Calculated properties

When TaW3Mo4 (Pmmm) (+0.75% biaxial strain in the (100) plane) is calculated with rev-vdW-DF2, the DOS within ~0.2 eV of E_F is 0.544 states/eV per atom.
We ran optB88-vdW on LaCo2B2 (I4/mmm) and found that its DOS within ~0.2 eV of E_F is 0.440 states/eV per atom.
When the gold indium phosphide Au5InP (No. 123) is calculated with LDA, the DOS within ~0.2 eV of E_F is 0.361 states/eV per atom.
When intermetallic Mg5Sc3 (No. 139) is calculated with MS2, the DOS within ~0.2 eV of E_F is 0.822 states/eV per atom.
We ran LDA on the strontium manganese oxide Sr2MnO3 (No. 71) and found that its DOS within ~0.2 eV of E_F is 0.200 states/eV per atom, its degree of spin polarisation around E_F is -22.34 % and its maximum atom-resolved spin moment is 3.005 μB.
When Sn2ZrS3Te3 (No. 156) is calculated with v2-sregTM, the DOS within ~0.2 eV of E_F is 0.295 states/eV per atom.
When Y3ScAu4 (P4/mmm) is calculated with r²SCAN, the DOS within ~0.2 eV of E_F is 0.564 states/eV per atom.
When intermetallic Ba4AgZn (No. 123) is calculated with r²SCAN, the DOS within ~0.2 eV of E_F is 1.090 states/eV per atom, the Drude plasma energy ħω_p averaged over directions is 2.978 eV, the intraband plasma frequency ω_p (E ∥ ab) is 3.085 eV, the Drude ħω_p (c-axis component) is 2.752 eV, the direction-averaged ρλ is 21.13 10⁻¹⁶ Ω m² and the (ρλ)_ab is 18.64 10⁻¹⁶ Ω m².